Simulation summary

α-AlF3(01-12) with one added AlF3 unit, reaction Al(PMe3)* + PMe3(g) → Al(PMe3)2* at the added Al atom (originally bonded to 5 F), 1.92 nm² cell by RPBE//r²SCAN+rVV10 (remark: not checked against measurements; a state may be metastable) -> energy change on ligand uptake -0.75 eV
fluorine-terminated m-ZrO2(-111) with a F surface density of 18.0 nm⁻², reaction Zr(py)* + pyridine(g) → Zr(py)2* (py = pyridine) at a top Zr atom (originally bonded to already come out onto the surface, 6.4 Å from its site, and has 6 F), for a reconstructed variant of the surface, lateral cell area 1.33 nm² by ωB97M-V//r²SCAN+rVV10 (remark: not checked against measurements; crowded by its periodic images; includes a rearrangement of the surface; the surface has many rebuilt forms, and lower ones may exist; the surface is metastable, as it has a lower form) -> energy change on ligand uptake -1.84 eV
amorphous GaF3, reaction Ga* + F* + Hhfac(g) → Ga(hfac)* + HF(g) at a top Ga atom (originally bonded to 5 F), 1.39 nm² supercell by ωB97M-V//r²SCAN+rVV10 (remark: not checked against measurements; one site of one small amorphous model) -> energy change on ligand uptake -0.76 eV
HfF4(100) surface, reaction HfBr3* + F* + SiBr4(g) → HfBr4* + SiFBr3(g) at a top Hf atom (originally bonded to 6 F), 1.52 nm² supercell by ωB97M-V//r²SCAN+rVV10 (remark: not checked against measurements; a state may be metastable) -> energy change on ligand uptake 0.64 eV